DFT results

1. MgBeO2 (Pna2_1, #33), Be on the Mg site: r2SCAN with HSE06 band edges number of singly occupied orbitals in the +1 charge state 1, number of singly occupied orbitals in the 0 charge state 0.00
2. CdP2 (Pna2_1, #33), (110) surface, top layer Cd, then CdP2: r2SCAN surface energy σ 0.61 J/m^2
3. ordered AgAlTe1.5S0.5 (C2, #5), (001) surface, top layer Ag, then Te, from the bulk band edges: r2SCAN+rVV10 electron affinity χ 3.71 eV
4. YScO3 (P6_3cm, #185), Y on the Sc site, in the growth that favours it most: r2SCAN with HSE06 band edges (remark: further charges may be stable) defect formation energy at the valence band maximum (q = 0) 0.42 eV
5. Bi2OS2 (P4/nmm, #129), S on the Bi site, site 2c at 0.25 0.25 0.63, in the growth that favours it most: r2SCAN+rVV10 with HSE06 band edges defect formation energy at the valence band maximum (q = +1) 1.37 eV, defect formation energy at the valence band maximum (q = 0) 1.81 eV, defect formation energy at the valence band maximum (q = -1) 2.58 eV
6. Nb2NiRuSn2 (I-42d), C on Sn's site: HSE06 transition level (4+/3+) above Ev 0.19 eV, transition level (4+/3+) below Ec 0.38 eV
7. Ca3CrN3 (Cmcm, #63), (010) surface, top layer Ca, then Ca2N3: r2SCAN (remark: The ionisation energy lies outside the usual range, so it may be wrong) sphere-integrated magnetic moment of the topmost chromium atoms 0.73 μB
8. Sc3HfAl8 (R3m, #160), (10-11) surface, top layer half a layer of Al, then Sc, 3 Al, Sc, Al and Hf and, on the other side, top layer half a layer of Al, then Sc, 3 Al and Hf: r2SCAN average surface energy 1.55 J/m^2, tensile surface stress averaged over both faces and all in-plane directions 1.7 N/m
9. Sr7Zr(BO3)6 (R-3, #148), electron self-trapping: r2SCAN stabilisation energy of the self-trapped state 1.13 eV, Ec − Et 2.44 eV, lattice distortion energy 1.31 eV
10. TaNb2B6 (P6/mmm, #191), (0001) surface, top layer Nb, then 2 B and Nb: r2SCAN workfunction 4.50 eV
11. marcasite-type NiSb2, (010) surface, top layer Sb, then Ni: r2SCAN direction-averaged surface stress (tensile positive) 0.4 N/m
12. wurtzite GaN (P63mc), C on N's site next to F on N's site: r2SCAN double donor level (2+/1+) above Ev -0.28 eV, transition level (1+/1-) above Ev 2.44 eV